## bulk Janus 3R-MoSSe, -3% equibiaxial strain in (0001)
GFN1-xTB (tight binding) results
remark: doubtful: it relaxed to a cell whose proportions differ from the given one's by over 8%
volume: 17.7 Å³/atom